{"formula": "MgMnCm2O6", "sg": "P21/c", "xc": "r2SCAN+U", "conduction-band effective mass [m₀]": 8.10}
{"formula": "SrCaCu4", "sg": "Immm", "xc": "r2SCAN", "CIE L*": 79, "CIELAB a*": -2, "CIE 1976 b* coordinate": 3, "metric chroma C*ab": 4}
{"formula": "YIr2P", "sg": "I41/amd", "xc": "r2SCAN", "plasma frequency ωp [eV]": 2.89, "r.m.s. Fermi speed [×10⁵ m/s]": 3.50, "figure of merit ρ0λ [×10⁻¹⁶ Ω m²]": 22.4, "minimum plasma frequency [eV]": 1.94, "maximum plasma frequency [eV]": 3.26, "resistivity–mean free path product along the best axis [×10⁻¹⁶ Ω m²]": 17.3}
{"formula": "K4ZnU3N8", "sg": "R-3m", "xc": "r2SCAN shifted to the HSE06 gap", "refractive index at 589 nm (E ⊥ c)": 2.85, "refractive index along the c axis at 589 nm": 2.22}
{"formula": "La12Co7Al", "sg": "R-3", "xc": "r2SCAN", "Al 3p PDOS per atom integrated over occupied states": 2.3, "occupied Al 3p band centre relative to EF [eV]": -3.08}
{"formula": "Hf4AuGa3", "sg": "Pmm2", "xc": "r2SCAN", "Ga 4p PDOS per atom integrated over occupied states": 2.5, "occupied Ga 4p band centre relative to EF [eV]": -2.80}
{"formula": "Ti8Mo2Rh", "sg": "C2/m", "xc": "r2SCAN", "magnetic moment [Bohr magnetons per atom]": 0.0}
{"formula": "Ca2HfPt4Si3", "sg": "P-4m2", "xc": "r2SCAN", "optical dielectric constant (real part, 633 nm)": -0.04, "optical dielectric constant (imaginary part, 633 nm)": 13}